DFT results

Al(CH3)F(a) → AlF(a) + CH3(a), RuAl(110), Al/Ru termination; harmonic transition-state theory on rev-vdW-DF2 (remark: this method missed its lab check on barriers; no saddle, as the path falls straight to the products); log10 k_fwd (s⁻¹) at 200 °C: 12.3; log10 k_fwd (s⁻¹) at 300 °C: 12.3; log10 k_fwd (s⁻¹) at 400 °C: 12.3; log10 of the reverse rate constant in s⁻¹ at 300 °C, per site at unit coverages: 10.3
the reaction Ta(CH3)3Cl2* + H* → Ta(CH3)3Cl* + HCl* on Si-terminated TaSi2(10-12) precovered with 13.8 H per nm², 1.53 nm² cell; harmonic transition-state theory on optB88-vdW//rev-vdW-DF2 (remark: the same calculation in rev-vdW-DF2 missed its lab check on clean surfaces' barriers; the surface itself rearranges; the layer rearranges into a higher form than its reference, and a lower one may exist; may be too fast, as any rise to the separated fragments isn't counted); log10 of the forward rate constant in s⁻¹ at 200 °C, per site at unit coverages: -8.9; log10 of the forward rate constant in s⁻¹ at 300 °C, per site at unit coverages: -5.0; log10 of the forward rate constant in s⁻¹ at 400 °C, per site at unit coverages: -2.3
reaction RhCl(CO)2* → Rh(CO)2* + Cl* on Si-terminated MnP-type RhSi(011) (axes b < a < c) precovered with 7.6 Cl per nm², supercell area of 1.58 nm²; harmonic transition-state theory on RPBE//rev-vdW-DF2 (remark: the layer rearranges into a higher form than its reference, and a lower one may exist; an adsorbed state may be short-lived; may be too fast, as any rise to the separated fragments isn't counted; the reactant is unbound in this method, so this means little); log10 k_fwd (s⁻¹) at 200 °C: 13.0; log10 k_fwd (s⁻¹) at 300 °C: 13.1; log10 k_fwd (s⁻¹) at 400 °C: 13.1
Hf(NH2)F4* → Hf(HF)(NH)F3* on Hf/N-terminated HfN(100); harmonic transition-state theory on rev-vdW-DF2 (remark: this method missed its lab check on barriers); log10 k_fwd (s⁻¹) at 200 °C: -12.2; log10 k_fwd (s⁻¹) at 300 °C: -7.7; log10 k_fwd (s⁻¹) at 400 °C: -4.5; common logarithm of the rate constant of the back reaction in s⁻¹ at 300 °C: 11.3
elementary step Co(CH2CHCH2)(CO)3* + O* → Co(CO)3* + CH2CHCH2O* on Co(0001); harmonic transition-state theory on r2SCAN+rVV10//rev-vdW-DF2 (remark: the same calculation in rev-vdW-DF2 missed its lab check on barriers; a ligand is bound by another atom than usual; its magnetic state may differ from rev-vdW-DF2's; only an estimate, as no saddle converged); log10 of the forward rate constant in s⁻¹ at 200 °C, per site at unit coverages: -2.2; log10 of the forward rate constant in s⁻¹ at 300 °C, per site at unit coverages: 0.5; log10 of the forward rate constant in s⁻¹ at 400 °C, per site at unit coverages: 2.4; log10 of the reverse rate constant in s⁻¹ at 300 °C, per site at unit coverages: 0.3
the reaction CH3CH2OH* → CH3CH2O* + H* on Mo(110) precovered with 2.9 (CH3)3CN per nm², 1.75 nm² cell; harmonic transition-state theory on RPBE//rev-vdW-DF2 (remark: the reactant is unbound in this method, so this means little); log10 k_fwd (s⁻¹) at 200 °C: 7.4; log10 k_fwd (s⁻¹) at 300 °C: 8.2; log10 k_fwd (s⁻¹) at 400 °C: 8.8
reaction Cu(dmap)2* → Cu(CH3N(CH3)CH2CH(CH2)O)(dmap)* + H* on Al-terminated θ-CuAl2(001) precovered with 1.6 dmap per nm², 1.83 nm² cell, dmap: 1-dimethylamino-2-propoxide; harmonic transition-state theory on rev-vdW-DF2 (remark: this method missed its lab check on clean surfaces' barriers; the layer rearranges into a higher form than its reference, and a lower one may exist; the surface itself rearranges; may be too fast, as any rise to the separated fragments isn't counted); log10 k_fwd (s⁻¹) at 200 °C: -6.0; log10 k_fwd (s⁻¹) at 300 °C: -2.7; log10 k_fwd (s⁻¹) at 400 °C: -0.4
Rh(acac)3* → Rh(acac)2* + acac* on B-precovered Rh(211) (11.2 B/nm²), 1.78 nm² cell, acac: acetylacetonate; harmonic transition-state theory on rev-vdW-DF2 (remark: this method missed its lab check on clean surfaces' barriers; the surface itself rearranges; DFT didn't follow the whole path; may be too fast, as any rise to the separated fragments isn't counted); log10 k_fwd (s⁻¹) at 200 °C: 0.0; log10 k_fwd (s⁻¹) at 300 °C: 2.4; log10 k_fwd (s⁻¹) at 400 °C: 4.1
the reaction CH3I* → CH3* + I* on Si-terminated Mo5Si3(110); harmonic transition-state theory on optB88-vdW//rev-vdW-DF2 (remark: the same calculation in rev-vdW-DF2 missed its lab check on barriers); log10 k_fwd (s⁻¹) at 200 °C: 6.5; log10 k_fwd (s⁻¹) at 300 °C: 7.6; log10 k_fwd (s⁻¹) at 400 °C: 8.4; log10 of the reverse rate constant in s⁻¹ at 300 °C, per site at unit coverages: -5.9; log10 of the reactive sticking coefficient at 300 °C: -0.6
reaction Al(iPr-amd)(C2H5)* → Al(iPr-amd)* + C2H5* on Al-terminated Ni2Al3(10-11), iPr-amd: N,N'-diisopropylacetamidinate; harmonic transition-state theory on RPBE//rev-vdW-DF2 (remark: the barrier may be far too high, as the top wasn't joined to the reactant; no saddle, as the path falls straight to the products); log10 k_fwd (s⁻¹) at 200 °C: 11.9; log10 k_fwd (s⁻¹) at 300 °C: 12.4; log10 k_fwd (s⁻¹) at 400 °C: 12.7; log10 of the reverse rate constant in s⁻¹ at 300 °C, per site at unit coverages: 13.1
hydrogen loss from adsorbed CH3NCHC(CH2)OH (CH3NCHC(CH2)OH* → CH3NCHC(CH2)O* + H*) on the Ni/Si-terminated NiSi(010) slab with bulk axes b < a < c; harmonic transition-state theory on optB88-vdW//rev-vdW-DF2 (remark: the same calculation in rev-vdW-DF2 missed its lab check on barriers); log10 k_fwd (s⁻¹) at 200 °C: 11.4; log10 k_fwd (s⁻¹) at 300 °C: 11.7; log10 k_fwd (s⁻¹) at 400 °C: 12.0; log10 of the reverse rate constant in s⁻¹ at 300 °C, per site at unit coverages: 2.7; log10 of the reactive sticking coefficient at 300 °C: 0.0
surface reaction BF(ads) → B(ads) + F(ads) on Pt(111); harmonic transition-state theory on rev-vdW-DF2 (remark: this method missed its lab check on barriers); log10 k_fwd (s⁻¹) at 200 °C: -19.5; log10 k_fwd (s⁻¹) at 300 °C: -13.9; log10 k_fwd (s⁻¹) at 400 °C: -9.9; log10 of the reverse rate constant in s⁻¹ at 300 °C, per site at unit coverages: 9.5
bond-breaking step that turns adsorbed Si3H8 into adsorbed SiH3SiHSiH3 plus hydrogen adatom on Si/Ti-terminated Ti5Si3(0001); harmonic transition-state theory on RPBE//rev-vdW-DF2 (remark: the program warned about an electronic state; it probably has a faster way to split); log10 k_fwd (s⁻¹) at 200 °C: 10.2; log10 k_fwd (s⁻¹) at 300 °C: 10.7; log10 k_fwd (s⁻¹) at 400 °C: 11.1; log10 of the reverse rate constant in s⁻¹ at 300 °C, per site at unit coverages: -0.5; log10 of the reactive sticking coefficient at 300 °C: 0.0
step N2O* → NO* + N* on COD-precovered Ru(0001) (1.3 COD/nm²), 1.59 nm² cell, cod: 1,5-cyclooctadiene; harmonic transition-state theory on optB88-vdW//rev-vdW-DF2 (remark: the same calculation in rev-vdW-DF2 missed its lab check on clean surfaces' barriers); log10 k_fwd (s⁻¹) at 200 °C: 11.8; log10 k_fwd (s⁻¹) at 300 °C: 12.0; log10 k_fwd (s⁻¹) at 400 °C: 12.2; log10 of the reverse rate constant in s⁻¹ at 300 °C, per site at unit coverages: -7.2; common logarithm of the reaction probability per surface collision from the gas phase at 300 °C, layer blocking not included: 0.0
reaction Ir(acac)(CO)2* → Ir(CO)2* + acac* on Ir(111) precovered with 3.7 NH per nm², 1.61 nm² cell, acac: acetylacetonate; harmonic transition-state theory on r2SCAN+rVV10//rev-vdW-DF2 (remark: the same calculation in rev-vdW-DF2 missed its lab check on clean surfaces' barriers; the layer has a lower arrangement that the search missed; the barrier may be far too high, as the path may not begin at the reactant's lowest pose; the layer rearranges into a higher form than its reference, and a lower one may exist; the search may have missed a lower arrangement of the layer; DFT didn't follow the whole path; may be too fast, as any rise to the separated fragments isn't counted); log10 k_fwd (s⁻¹) at 200 °C: -2.2; log10 k_fwd (s⁻¹) at 300 °C: 0.5; log10 k_fwd (s⁻¹) at 400 °C: 2.4; common logarithm of the reaction probability per surface collision from the gas phase at 300 °C, layer blocking not included: 0.0
the reaction H2* → 2 H* on Al/Ni-terminated NiAl(110) precovered with 8.5 CH3 per nm², 0.94 nm² cell; harmonic transition-state theory on rev-vdW-DF2 (remark: this method missed its lab check on clean surfaces' barriers; DFT didn't follow the whole path); log10 k_fwd (s⁻¹) at 200 °C: 0.5; log10 k_fwd (s⁻¹) at 300 °C: 2.2; log10 k_fwd (s⁻¹) at 400 °C: 3.4; log10 of the reverse rate constant in s⁻¹ at 300 °C, per site at unit coverages: 2.6; common logarithm of the reaction probability per surface collision from the gas phase at 300 °C, layer blocking not included: -9.5
the reaction SiHCl3* → SiCl3* + H* on Si-terminated CoSi2(111) precovered with 2.7 Me-amd per nm², 1.49 nm² cell, Me-amd: N,N'-dimethylacetamidinate; harmonic transition-state theory on rev-vdW-DF2 (remark: this method missed its lab check on clean surfaces' barriers; the layer has a lower arrangement that the search missed; the barrier may be too low, as DFT didn't follow the whole path; may be too fast, as any rise to the separated fragments isn't counted); log10 k_fwd (s⁻¹) at 200 °C: 9.6; log10 k_fwd (s⁻¹) at 300 °C: 10.2; log10 k_fwd (s⁻¹) at 400 °C: 10.6; common logarithm of the reaction probability per surface collision from the gas phase at 300 °C, layer blocking not included: -2.7
Cl transfer from Al(N(CH3)2)Cl* to the Al-terminated D023-ZrAl3(110) surface, forming Al(N(CH3)2)* + Cl*; harmonic transition-state theory on optB88-vdW//rev-vdW-DF2 (remark: the same calculation in rev-vdW-DF2 missed its lab check on barriers); log10 k_fwd (s⁻¹) at 200 °C: 6.3; log10 k_fwd (s⁻¹) at 300 °C: 7.4; log10 k_fwd (s⁻¹) at 400 °C: 8.2; log10 of the reverse rate constant in s⁻¹ at 300 °C, per site at unit coverages: 11.6
the reaction CH3OH* → CH3* + OH* on Si-terminated ZrSi2(021) (axes c < a < b); harmonic transition-state theory on RPBE//rev-vdW-DF2 (remark: a lower path, on which other bonds change too, may exist); log10 k_fwd (s⁻¹) at 200 °C: -0.2; log10 k_fwd (s⁻¹) at 300 °C: 2.2; log10 k_fwd (s⁻¹) at 400 °C: 4.0; log10 of the reverse rate constant in s⁻¹ at 300 °C, per site at unit coverages: -15.7; log10 of the reactive sticking coefficient at 300 °C: -12.7
elementary step SiH2I2* → SiHI2* + H* on the Si-terminated (10-12) surface of NbSi2 at a preadsorbed Si coverage of 13.7 nm⁻², supercell area of 1.53 nm²; harmonic transition-state theory on r2SCAN+rVV10//rev-vdW-DF2 (remark: the same calculation in rev-vdW-DF2 missed its lab check on clean surfaces' barriers; the layer has a lower arrangement that the search missed); log10 k_fwd (s⁻¹) at 200 °C: 7.2; log10 k_fwd (s⁻¹) at 300 °C: 8.1; log10 k_fwd (s⁻¹) at 400 °C: 8.7; log10 of the reverse rate constant in s⁻¹ at 300 °C, per site at unit coverages: -1.2; log10 of the reactive sticking coefficient at 300 °C: -3.6
the reaction Mo(N(CH3)2)3* → Mo(N(CH3)2)2* + N(CH3)2* on Mo/Si-terminated tetragonal MoSi2(110); harmonic transition-state theory on rev-vdW-DF2 (remark: this method missed its lab check on barriers); log10 k_fwd (s⁻¹) at 200 °C: 3.1; log10 k_fwd (s⁻¹) at 300 °C: 4.7; log10 k_fwd (s⁻¹) at 400 °C: 5.8; log10 of the reverse rate constant in s⁻¹ at 300 °C, per site at unit coverages: 4.0
reaction Ti(N(CH3)2)2Cl2* → Ti(N(CH3)2)Cl2* + N(CH3)2* on Al-terminated γ-TiAl(110) precovered with 7.3 Cl per nm², supercell area of 1.37 nm²; harmonic transition-state theory on rev-vdW-DF2 (remark: this method missed its lab check on clean surfaces' barriers; the surface itself rearranges; the layer rearranges into a lower form than its reference; the layer has a lower arrangement that the search missed; counts from the reactant's rearranged layer; the top may be too high, as its layer is in a higher form than the reactant's; the search may have missed a lower arrangement of the layer; may include a further rebuilding of the surface; the layer is metastable; may be too fast, as any rise to the separated fragments isn't counted); log10 k_fwd (s⁻¹) at 200 °C: 0.6; log10 k_fwd (s⁻¹) at 300 °C: 2.1; log10 k_fwd (s⁻¹) at 400 °C: 3.2
the reaction Ti(N(CH3)2)4* → Ti(CH3NCH2)(N(CH3)2)3* + H* on Si-terminated C54-TiSi2(111) precovered with 8.8 Cl per nm², 1.82 nm² cell; harmonic transition-state theory on r2SCAN+rVV10//rev-vdW-DF2 (remark: the same calculation in rev-vdW-DF2 missed its lab check on clean surfaces' barriers; the surface itself rearranges; an adsorbed state may be short-lived; only a state on top of the layer, and a chemisorbed one may have been missed; the layer has a lower arrangement that the search missed; the layer rearranges into a higher form than its reference, and a lower one may exist; may include a further rebuilding of the surface; may be too fast, as any rise to the separated fragments isn't counted); log10 k_fwd (s⁻¹) at 200 °C: -4.2; log10 k_fwd (s⁻¹) at 300 °C: -1.9; log10 k_fwd (s⁻¹) at 400 °C: -0.3
the reaction Ni(CH2CHCH2)(Cp)* → Ni(CH2CCH2)(Cp)* + H* on Ni-terminated δ-Ni2Si(100) (axes b < a < c) precovered with 13.4 Si per nm², 1.05 nm² cell; harmonic transition-state theory on r2SCAN+rVV10//rev-vdW-DF2 (remark: the same calculation in rev-vdW-DF2 missed its lab check on clean surfaces' barriers; the surface itself rearranges; may be too fast, as any rise to the separated fragments isn't counted); log10 k_fwd (s⁻¹) at 200 °C: -12.7; log10 k_fwd (s⁻¹) at 300 °C: -8.1; log10 k_fwd (s⁻¹) at 400 °C: -4.8; log10 of the reactive sticking coefficient at 300 °C: -4.3